Crystal	Space group	System	Functional	Result
ZrPtIn₅	P4/mmm	-	PBEsol	ΔE_f -0.30 eV per atom
Ta2VN3	Ima2	-	PBEsol	lowest Γ-point phonon frequency excluding acoustic modes (imaginary reported as negative) 146.0 cm⁻¹; electron-phonon coupling strength λ 0.118; electron mean free path λ (300 K) 23.35 nm
Cs₂SnCl₄IBr	I4mm	-	HSE06	highest Γ-point phonon frequency of the simulation cell 287.4 cm⁻¹; enthalpy of mixing ΔH_mix from the I4/mmm end members Cs₂SnCl₄Br₂ and Cs₂SnCl₄I₂ 1.974 meV/atom
Ge₄RuP₄	P1	-	DD-r²SCANH	computed E_gap 1.67 eV
Ti₂ZnGa	P4/mmm	-	HSEsol	lowest Γ-point phonon frequency excluding acoustic modes (imaginary reported as negative) 165.3 cm⁻¹
BaIr₂Cu	R3m	-	MACE-MPA-0 (machine-learned potential)	compression modulus 85 GPa
yttrium sesquitelluride	Fddd	-	HSE06	lowest Γ-point phonon frequency excluding acoustic modes (imaginary reported as negative) 35.19 cm⁻¹
KGaBr₃	C2/m	-	PBEsol	volume 34.4 Å^3/atom
PtHg₂Zn₃	P4/mmm	-	LDA	computed E_gap 0.00 eV
ZnAl₂SnO₆	R3	-	MACE-MPA-0 (machine-learned potential)	G_Hill 85.14 GPa; E_VRH 221.2 GPa; elastic stiffness constant C11 341.0 GPa; elastic stiffness constant C12 151.6 GPa; elastic stiffness constant C13 95.42 GPa; elastic stiffness constant C33 298.0 GPa
ScInAl2N4	R-3m	-1.2% biaxial strain in the (0001) plane	HSE06	computed min. direct gap 3.523 eV
Ca₂AlBiO₆	R3	-	MS-PBEl	volume 13.2 Å^3/atom